First-principles data

aqueous cleavage of the Si-O bond of Si(C3H7)(OH)2-OSiH3 (a cluster model of a low-k film or a silane's monolayer) by acid hydrolysis with H3O⁺, 3 further explicit waters, etchant at 1 mol/L, associative path by LC-ωPBE-D3(BJ)/SMD//B3LYP-D4 (remark: this method missed its lab check; in ωB97M-V/SMD it lies below a neighboring minimum, so is no barrier from that side; probably too high, as the hydronium must stay beside the bond) => Gibbs energy of the first transition state relative to the separated reactants (Si-O forms and 2 H transfers, 25 °C) 89.8 kJ/mol
the aqueous cleavage of the Ge-Ge bond of GeH3-GeH3 (a cluster model of germanium) by HF2⁻, 3 further explicit waters, etchant at 1 mol/L, direct path with no adduct by ωB97M-V/SMD//B3LYP-D4 (remark: this method missed its lab check; no saddle was found, so a constrained structure stands in for it) => Gibbs energy of the first transition state relative to the separated reactants (Ge-F forms and Ge-Ge breaks, 25 °C) 145.1 kJ/mol
aqueous cleavage of the Si-O bond of SiH-O at a corner of the cage Si4O6, whose other corners bear H (a cluster model of hydrogen silsesquioxane) by OH⁻, 3 further explicit waters, etchant at 1 mol/L, associative path by LC-ωPBE-D3(BJ)/SMD//B3LYP-D4 (remark: this method missed its lab check; no saddle was found, so a constrained structure stands in for it) => Gibbs energy of the first transition state relative to the separated reactants (Si-O forms, 25 °C) 47.1 kJ/mol
aqueous-phase Si–Cl bond breaking by F⁻ attack on a Si(SiH<sub>3</sub>)<sub>3</sub>–Cl cluster representing silicon after halogen etching, 1 further explicit water, etchant at 1 mol/L, associative path by PBE0-D3(BJ)/SMD//B3LYP-D4 (remark: this method missed its lab check; no saddle was found, so a constrained structure stands in for it; with so few waters the separated reactants lie too high, so the etchant seems too reactive) => Gibbs energy of the first transition state relative to the separated reactants (Si-F forms, 25 °C) 30.1 kJ/mol, Gibbs energy of the second transition state relative to the separated reactants (Si-Cl breaks, 25 °C) -13.7 kJ/mol
the aqueous cleavage of the Ge-O bond of GeH3-OH by HF with H3O⁺, 3 further explicit waters, etchant at 1 mol/L, its parts already together, associative path by LC-ωPBE-D3(BJ)/SMD//B3LYP-D4 (remark: this method missed its lab check; in ωB97M-V/SMD it lies below a neighboring minimum, so is no barrier from that side) => Gibbs energy of the first transition state relative to the separated reactants (Ge-F forms and H transfer, 25 °C) 16.8 kJ/mol
Si-O bond breaking by HF (aqueous, SiO_xN_y cluster model SiF<sub>3</sub>-OSi(NH<sub>2</sub>)<sub>3</sub>), 3 further explicit waters, etchant at 1 mol/L, associative path by PBE0-D3(BJ)/SMD//B3LYP-D4 (remark: this method missed its lab check; no saddle was found, so a constrained structure stands in for it; in ωB97M-V/SMD it lies below a neighboring minimum, so is no barrier from that side) => Gibbs energy of the first transition state relative to the separated reactants (Si-O forms, 25 °C) 7.0 kJ/mol
aqueous SiF<sub>3</sub>-OSi(OH)<sub>2</sub>F + OH⁻ reaction (Si–O cleavage, SiO<sub>2</sub> cluster model), 3 further explicit waters, etchant at 1 mol/L, associative path by r2SCAN-D4/SMD//B3LYP-D4 (remark: this method missed its lab check; the vibrations don't confirm a saddle) => Gibbs energy of the first transition state relative to the separated reactants (Si-O forms, 25 °C) -30.6 kJ/mol
the aqueous oxidation of the Ge-Te bond of GeH2(OH)-TeGeH3 (a cluster model of GeTe) by Br2, 3 further explicit waters, etchant at 1 mol/L, multistep oxidation by LC-ωPBE-D3(BJ)/SMD//B3LYP-D4 (remark: this method missed its lab check; in ωB97M-V/SMD it lies below a neighboring minimum, so is no barrier from that side) => Gibbs energy of the first transition state relative to the separated reactants (Te-Br forms, 25 °C) 24.0 kJ/mol